DFT results

interstitial O near SiO2-covered polar faces of GaN (0.1 Å inside GaN from interface 1, where its (0001) Ga face meets SiO2, bonds to 2 Si in charge state 0 and to 2 Ga in charge state -2) was studied in HSE06 hybrid DFT (remark: one site in one model; the defect moves or rebonds away from this site; this method missed its lab check; includes rebonding), where its configuration-coordinate difference ΔQ between the 0 and -1 charge states equals 7.8 amu^½ Å.
Within HSE06 on r2SCAN geometries, an O atom (bonded to 3 Ga; 2.64 Å from the defect) at interstitial H (charge -1; as H on metal; nearest metals Ga at 1.6 Å, Ga at 2.0 Å, Ga at 3.1 Å, Ga at 3.6 Å and Ga at 3.6 Å) in amorphous Ga2O3 (remark: such values missed their lab check; a learned potential made the glass; usually not the lowest form at this charge) is found to have a ¹⁷O quadrupolar coupling constant C_Q of 6.25 MHz.
Within ωB97M-V//ωB97X-D3(BJ), the gas-phase ligand-exchange reaction Rh(CH2CHCH2)(CO)2 + In(CH3)3 → Rh(CH3)(CO)2 + In(CH2CHCH2)(CH3)2 (remark: not checked against measurements; the saddle lies below the separated products) is found to have a 298 K activation enthalpy for the singlet channel measured from the separated-reactant asymptote of 39.8 kJ mol⁻¹.
Within HISS, Ir_Ti in antiferrodistortive SrTiO3 (spin state with total moment 1 μB for defect charge 0 and 0 μB for defect charge -1) (remark: depends on the cell's size; may include a distortion of the host itself) is found to have a configuration-coordinate difference ΔQ between the q = 0 and q = -1 equilibrium geometries of 1.86 amu^½ Å and a ΔR_max between charge states 0 and -1 of 0.08 Å.
Al on Hf's site next to Ta on Hf's site in HfZrO4 [Pc] (polar orthorhombic phase, Hf and Zr in alternate (001) planes, charge +1, spin 1/2, about C1 symmetry, nucleus: Al with 6 O at 1.91 to 1.98 Å, part of the defect, 1.95 Å from the atom with the most spin) was studied in HSE06 hybrid DFT (remark: the isotropic part lacks core polarization), where its isotropic hyperfine parameter a for ²⁷Al equals -26.5 MHz and its ²⁷Al dipolar hyperfine coupling b (A∥ = a_iso + 2b) equals 0.94 MHz.
A Ga atom (bonded to 4 O; 3.80 Å from the defect) at an O vacancy (charge 0; the missing O was bonded to 3 Ga; nearest metals Ga at 1.4 Å, Ga at 1.8 Å, Ga at 2.2 Å, Ga at 3.4 Å and Ga at 3.4 Å) in a-In-Ga-O (cation ratio In:Ga = 1:5) was studied in LAK on r2SCAN geometries (remark: such values missed their lab check; a learned potential made the glass), where its ⁷¹Ga QCC (C_Q) equals 28.8 MHz.
SiCl4 on Si-terminated tetragonal MoSi2(112) with 1.8 C6H6 nm⁻² preadsorbed (simulation cell of 1.65 nm² in the surface plane) was studied in rev-vdW-DF2, where its q_Bader(ads) equals -0.04 e, its adsorption-induced work function change equals -0.03 eV and its highest adsorbate normal-mode frequency (harmonic approximation) equals 592 cm-1.
Within ωB97M-V//ωB97X-D3(BJ), the post-reactive complex in the gas-phase reaction of Ru(OH)2F3 with H2O to give Ru(OH)3F2 and HF (calculated as a doublet) (remark: not checked against measurements) is found to have a ΔH_298 with respect to the isolated reactants of -75.6 kJ mol⁻¹.
Ag(111) + 13.9 H/nm² (adsorbed on the bare surface) (lateral cell area of 0.86 nm²) was studied in r2SCAN+rVV10 (remark: this method missed its lab check on level shifts), where its vacuum level relative to the Fermi level equals 5.00 eV and its Δφ vs. the unmodified surface equals 0.49 eV.
A Zn atom (bonded to 5 O; to 4 O without the defect; 2.28 Å from the defect) at interstitial H (charge -1; as a hydroxyl; nearest metals Zn at 2.3 Å, Zn at 2.5 Å, Zn at 2.5 Å, Zn at 2.5 Å and In at 2.8 Å) in a-In-Zn-O (cation ratio In:Zn = 1:5) was studied in LAK on r2SCAN geometries (remark: such values missed their lab check; a learned potential made the glass; it may ionize in a larger cell; metals trap two of the electrons, and in HSE06 such forms are almost never as stable as charge +1; includes a lasting rearrangement of the glass), where its ⁶⁷Zn quadrupole coupling C_Q (eQV_zz/h) equals -19.1 MHz.
The band of the O-H stretch of hydrogen-bonded OH bonded to two Al and Hf (the higher in wavenumber of 2 such; one mode per cell) at the reacting site after the step O-H* + Hf(OMe)4 → O-Hf(OMe)3* + MeOH on OH-terminated α-Al2O3(0001) with 15.3 bridging OH nm⁻² (lateral cell size 1.4 nm²) was studied in r2SCAN+rVV10 (remark: not checked against measurements; the product may have lower forms), where its IR intensity per cell from the dynamic dipole normal to the surface equals 3.5 km/mol.
Ti at the Σ3 (111)[1-10] symmetric tilt grain boundary in bcc W (substituting for W, 1.44 solute atoms per nm²) was studied in r2SCAN + Landauer transport (remark: this method missed its lab check on pure metals' clean boundaries; the solute hardly binds there; the solute's site lies off the boundary plane; the functionals differ widely on the added resistance; may not be converged), where its solute contribution to the specific grain boundary resistance equals -0.060 fΩ m², its AR equals 1.41 fΩ m², its mean reflection coefficient for electrons equals 54.4 % and its Landauer conductance per unit cross-sectional area equals 0.3866 ×10¹⁵ S/m².
The band of the O-H stretch of OH bonded to Si (one mode per cell) at the reacting site after the step O-MoOCl3* + H2S → O-MoOCl2(SH)* + HCl (earlier: MoOCl4 binds at O-H and loses Cl as HCl) on α-cristobalite SiO2(101) with 4.9 single silanols per nm² (1.6 nm² cell) was studied in rev-vdW-DF2 (remark: not checked against measurements; the product may have lower forms), where its IR intensity per cell from the dynamic dipole normal to the surface equals 30 km/mol.
Randomly placed Cu atoms on Al sites in Al [Fm-3m] (5.8 per 100 lattice sites) was studied in LDA on PBEsol geometries, where its density of states at the Fermi level equals 0.37 states/(eV atom).
Within r2SCAN+rVV10, the reaction H2O → OH* + H* (dissociative adsorption) on bare wurtzite ZnO(10-10) (periodic cell with a 1.34 nm² cross section) is found to have a ZPE contribution to Ea (from the adsorbed state) of -0.11 eV, a vibrational zero-point contribution to the saddle-point energy relative to the reactants at infinite separation of -0.02 eV, a ZPE contribution to the adsorption energy of the intact reactant of 0.09 eV and a ZPVE correction to the reaction energy from separated reactants to the product of 0.10 eV.
Within harmonic transition-state theory on optB88-vdW//rev-vdW-DF2, the reaction CuCl* → Cu* + Cl* on Al-terminated θ-CuAl2(001) precovered with 5.5 Cu per nm² (simulation cell of 1.46 nm² in the surface plane) (remark: the same calculation in rev-vdW-DF2 missed its lab check on clean surfaces' barriers; an adsorbed state may be short-lived; the layer has a lower arrangement that the search missed; the surface itself rearranges; the layer rearranges into a lower form than its reference; a lower path, on which other bonds change too, may exist) is found to have a 200 °C forward rate constant, log10(k/s⁻¹) of 10.1, a 300 °C forward rate constant, log10(k/s⁻¹) of 10.5 and a 400 °C forward rate constant, log10(k/s⁻¹) of 10.8.
layered hexagonal (held flat) Al0.67Sc0.33N with Y on 16.7% of the cation sites (clamped to the wurtzite phase's (0001) plane at +1% biaxial strain, one quasi-random Al24Sc16Y8N48 cell) was studied in r2SCAN+rVV10, where its volume/cation equals 23.53 Å^3, its unit-cell c/a ratio equals 1.337 and its mean in-plane stress (tensile positive) equals -11.5 GPa.
Within HSE06 on r2SCAN geometries, an O atom (bonded to 3 In at 2.04 to 2.12 Å) (the lower in coupling of 2 such) in a-In-Zn-O (cation ratio In:Zn = 2:1) (no defects, quench #3) (remark: such values missed their lab check; a learned potential made the glass) is found to have a ¹⁷O quadrupolar coupling constant C_Q of 1.72 MHz.
Within rev-vdW-DF2, a bilayer of HfSSe (S-Hf-Se from the bottom) on GaSe sliding from AbbA BcA to AbbA CaB stacking (stacking listed bottom to top, anions in uppercase, layers strained to a common in-plane lattice constant) (remark: not checked against measurements) is found to have an in-plane lattice constant of 3.728 Å, a change in the electrostatic potential jump, upper minus lower vacuum of 42.1 mV and a 2D switchable OOP polarization (half the absolute change in dipole moment per area) of 0.186 pC/m.
An ordered monolayer of the phosphonic acid C8H19O3P (R-PO(OH)2 → RPO3H* + ½ H2, R = octyl) on bare WC(0001), ending in W (4.55 molecules per nm², 1 per cell) was studied in optB88-vdW on rev-vdW-DF2 geometries (remark: this kind of calculation missed its lab check; such changes were mostly too negative; noisy by about 0.05 eV), where its coating-induced work function change equals -2.88 eV.
Within r2SCAN on HSE06 geometries, the (In_Sn–Sb_Sn) defect complex in tetragonal rutile SnO2 (charge +1, spin 1/2, about Cs symmetry, nucleus: Sn with 6 O at 1.99 to 2.15 Å, 2.15 Å from the atom with the most spin) is found to have a ∫(ρ↑ − ρ↓) dV over the atom's Voronoi cell of -0.007 electrons.
Within HSE06 hybrid DFT, oxygen vacancy with 2 incorporated hydrogen atoms near the interface of amorphous La2O3 on amorphous SiO2 (1.8 Å deep in a-La2O3, measured from interface 1) (remark: one site in one model; includes a wider rearrangement of the stack; this method missed its lab check) is found to have a trap energy ET − EV for the +2/0 transition, with respect to the a-La2O3 valence band of 3.34 eV.
Ru_N in free-standing monolayer h-BN was studied in rev-vdW-DF2 (remark: depends on the cell's size; not checked against measurements), where its formation energy when neutral (from hcp Ru and N2 gas) equals 8.27 eV.
Within DD-RSH-CAM, Rh_Ti in rhombohedral BaTiO3 [R3m] is found to have a shortest Rh–O bond length, q = -1 of 2.06 Å, an off-center displacement of Rh (charge state -1) of 0.15 Å, a shortest Rh–O bond length, q = -2 of 2.11 Å, an off-center displacement of Rh (charge state -2) of 0.15 Å, a shortest Rh–O bond length, q = -3 of 2.26 Å and an off-center displacement of Rh (charge state -3) of 0.15 Å.